Q: What does transition-state theory on optB88-vdW//r²SCAN+rVV10 give for MoO2Cl2 adsorbed on a full inhibitor layer of isopropanol (bound by iPrOH → C3H7O* + ½ H2; 3.9 per nm²) on clean (110) facet of Mo (1.54 nm² cell, gas at 10 Pa) (remark: not checked against measurements; with estimated vibrations)?
A: The log10 of the equilibrium fractional coverage by the intact molecule, ignoring reactions (400 °C) is -6.9.

Q: What does r2SCAN give for an In atom (neighbours O at 2.07, 2.15, 2.16, 2.24 and 2.38 Å; nearest metal Zn at 3.00 Å; 4.3 Å from the defect) at an O vacancy (charge +1; the missing O was bonded to 3 In and 1 Zn; nearest metals In at 2.1 Å, Zn at 2.2 Å, In at 2.6 Å, In at 3.1 Å and In at 3.3 Å) in a-InGaZnO4 model prepared by cooling at 3 K/ps (remark: not checked against measurements; a learned potential made the glass; it may ionize in a larger cell; this method's Ga and In couplings were 30 to 70% too small in two measured radicals; the isotropic part lacks core polarization; this form is never the stable one in HSE06)?
A: The isotropic ¹¹⁵In hyperfine coupling is 259 MHz, the principal ¹¹⁵In hyperfine value (smallest in size) is 259 MHz, the principal ¹¹⁵In hyperfine value (middle in size) is 259 MHz and the principal ¹¹⁵In hyperfine value (largest in size) is 261 MHz.

Task: estimate the LDA result for Ba-substituted perovskite SrTiO3 (6 Ba on Sr sites per 8 formula units) (one quasi-random cell, stress-free, space group Cm, pseudocubic axes a ≤ b ≤ c, single domain at 0 K and fixed strain) (remark: the same calculation in r2SCAN+rVV10 missed its lab check; seems to include a switch that may be irreversible; the cell is polar, so this may be a frozen ferroelectric's response; omits the quantum motion that keeps real SrTiO3 non-polar).
Answer: permittivity between fields of ±1 MV/cm (along a) 245, polarization induced by 1 MV/cm (along a, in the stiffer sense) 8.81 μC/cm², energy density stored at 1 MV/cm (along a, in the stiffer sense) 3.63 J/cm³, polarization induced by 1 MV/cm (along a, in the softer sense) 34.41 μC/cm² and energy density stored at 1 MV/cm (along a, in the softer sense) 3.05 J/cm³

Q: What does transition-state theory on optB88-vdW//r²SCAN+rVV10 give for tricarbonyl(trimethylenemethane)ruthenium adsorbed on a full inhibitor layer of ethanol (bound by EtOH → C2H5O* + ½ H2; 4.7 per nm²) on clean (111) facet of Cu (1.48 nm² cell, gas at 10 Pa) (remark: not checked against measurements; with estimated vibrations)?
A: The log10 of the equilibrium fractional coverage by the intact molecule, ignoring reactions (250 °C) is -9.8.

Q: What does rev-vdW-DF2 give for the band of the Hf-N stretch of N bonded to two C and Hf (mixed with the rock of CH3 bonded to C; skeletal bend at N bonded to two C and Hf; the highest in wavenumber of 3 such; one mode per cell) at the reacting site after the step O-H* + Hf(NEtMe)4 → O-Hf(NEtMe)3* + HNEtMe on amorphous SiO2 with 4.1 OH/nm² (1.5 nm² cell) (remark: not checked against measurements; one small patch, and a learned potential made the glass; the product may have lower forms)?
A: The infrared intensity (per cell, field normal to the surface) is 3.1 km/mol.

Q: What does r²SCAN+rVV10 give for EtI adsorbed on Si(100)-(2×1), with one H on each dimer atom (coverage 0.85 per nm², intact)?
A: The net Bader charge on the adsorbate is 0.01 e and the vacuum level shift on adsorption is -0.22 eV.

Task: estimate the HSE06-D3(BJ)//r²SCAN+rVV10 result for the reaction PCl3 → PCl2* + Cl* on amorphous HfO2 with 6.7 OH/nm² (1.19 nm² cell) (remark: r2SCAN+rVV10 missed its lab check on barriers; an unconfirmed saddle; one patch of a glass that a learned potential made; other bonds change too).
Answer: activation barrier (from the adsorbed state) 0.41 eV and transition-state energy (relative to the separated reactants) -0.55 eV

Q: What does ωB97M-V//ωB97X-D3(BJ) give for gaseous CrOCl (name: chlorooxochromium) (remark: not checked against measurements)?
A: The vertical electron affinity is 1.69 eV, the adiabatic electron affinity is 1.95 eV and the anion vertical detachment energy is 2.18 eV.

Task: estimate the transition-state theory on r²SCAN+rVV10 result for the reaction [C5H14NSi]* + SiH(NMe2)3 → NMe2* + [C5H14NSi]SiH(NMe2)2* (SiH(NMe2)3 = tris(dimethylamino)silane) at a full inhibitor layer of (dimethylamino)trimethylsilane (bound by SiMe3(NMe2) → SiC5H14N* + ½ H2; 1.9 per nm²) on clean (0001) facet of Ru (1.57 nm² cell, gas at 10 Pa) (remark: not checked against measurements; from a constrained structure, not a true saddle; the final products' energy is unknown; with estimated vibrations).
Answer: log10 of the net rate per site in s⁻¹, ignoring competing reactions (150 °C) -49.1, log10 of the net rate per site in s⁻¹, ignoring competing reactions (250 °C) -40.5 and log10 of the net rate per site in s⁻¹, ignoring competing reactions (350 °C) -34.6

Q: What does r²SCAN+rVV10 give for the reaction Si-CH3 + NH3 → Si-NH2 + CH4 of one molecule with one Si-CH3 bond in organosilicate glass (SiCOH) with CH3/Si = 2/3 (Si27C18O45H54 model) (at one 1.83 Å bond picked as typical, with the attacked Si bonded to 3 O and 1 C, and the leaving C to 3 H and 1 Si at angles of 108°, 111° and 113° to the bond, at the transition state) (remark: the glass is a bond-switching model)?
A: The Bader charge of the attacked Si is 3.18 e, the Bader charge of the leaving C is -0.57 e, the Bader charge of the molecule's N is -1.52 e and the Bader charge of the transferred H is 0.36 e.

Q: What does scalar-relativistic r²SCAN give for an isolated pair of neutral Zr and In atoms (lowest electronic state found, the interaction energy over the bare nuclei's repulsion) (remark: not checked against measurements)?
A: The screening function (0.7 Å apart) is 0.0242, the screening function (0.8 Å apart) is 0.0164, the screening function (0.9 Å apart) is 0.0113 and the screening function (1 Å apart) is 0.00797.

Task: estimate the HSE06 on r²SCAN+rVV10 geometries result for an unsupported 8-cation-layer ZrO2 (100) slab cleaved from the tetragonal P42/nmc phase (indexed on a 3.6 × 3.6 × 5.2 Å cell, bare) (remark: not checked against measurements).
Answer: energy of the crystal that it was cut from relative to the bulk monoclinic (P21/c) phase 95.3 meV per cation